DFT results

[RPBE//rev-vdW-DF2] the reaction Ru(dmpd)* + O* → Ru(CH3C(CH2)CHC(CH2)CH2)* + OH* on Ru(10-15), dmpd: 2,4-dimethylpentadienyl (remark: this method puts whole depositions too far uphill): reaction energy relative to isolated adsorbed species, without coadsorbate interactions = 0.22 eV
[RPBE//rev-vdW-DF2] decomposition step of surface-bound cyclic C(CHCH3)CHCHCHCHCH to cyclic C(CHCH2)CHCHCHCHCH plus adsorbed H on Mo(110) (remark: not checked against measurements): reaction energy relative to isolated adsorbed species, without coadsorbate interactions = -0.60 eV